DFT results

According to DFT-LDA, Na6O7Si2 (space group P1, #1) has a formation energy from the elements of -2.41 eV atom⁻¹. Experiment gives Na6O7Si2 (phase not stated) a formation enthalpy of -3632 kJ/mol (298 K).